DFT results

According to HSE, cubic In2MnZnF6 (Fm-3m) (uniaxial strain ∥ [110]: -2%) has a theoretical band-gap energy of 3.6 eV.
At the r²SCAN level, orthorhombic TiNbMo14 (Cmmm) (uniaxial strain ∥ [001]: +3%) shows a theoretical band-gap energy of 0.0 eV.
According to PET-OMat-S+D3(BJ) (machine-learned potential), rhombohedral LaHgSbS (R-3m) (ε_biax = -1.2% in the (0001) plane) has a strain energy of 2.923 meV/atom and an average in-plane stress (σxx + σyy)/2 (tensile > 0) of -1.419 GPa.
At the MACE-MPA-0 (machine-learned potential) level, tetragonal Hf2MoCd (P4/mmm) shows a shear modulus (VRH average) of 54.97 GPa, an aggregate Young's modulus Y (VRH) of 142.7 GPa, an elastic stiffness coefficient c11 of 216.1 GPa, an elastic stiffness coefficient c12 of 75.38 GPa, an elastic stiffness coefficient c13 of 93.59 GPa and an elastic stiffness coefficient c33 of 129.1 GPa.